Calculated properties

Crystal, System, Method, Remark, Electron Schottky barrier height with polarization pointing away from the interface [eV], Schottky barrier for electrons ΦBn (P toward the contact) [eV], Hole barrier height for polarization directed away from the interface [eV], EF − EV at the interface that the polarisation points towards [eV]
shorted metal/ferroelectric/metal capacitor with P4mm BaTiO3 (001) on SrO-ended SrRuO3(001) (bottom) and under SrO-ended SrVO3(001) (top), "17 cation planes thick, ending in TiO2, cubic perovskite SrRuO3 and cubic perovskite SrVO3 strained to fit the film, abrupt single-domain model, polarized away from the top interface", HSE06 band edges on the r2SCAN+rVV10 line-up, "this method missed its lab check; sensitive to spin; a band edge is near the Fermi level in r2SCAN+rVV10, so carriers may spill into the film", 0.94, 0.59, 2.38, 2.73